Simulation summary

amorphous SrTiO3, reaction Sr-O + HF → Sr-F + H-O of one molecule with one Sr-O bond, at one 2.55 Å bond picked for a low transition state, with the attacked Sr bonded to 6 O, and the leaving O to 1 Ti and 3 Sr at angles of 93°, 100° and 143° to the bond, in the product by r²SCAN+rVV10 (remark: a learned potential made the glass; other bonds change too; the molecule falls apart with no barrier; the attacked bond doesn't fully break) -> Bader charge of the attacked Sr 1.63 e, Bader charge of the leaving O -1.39 e, Bader charge of the molecule's F -0.86 e, Bader charge of the transferred H 0.65 e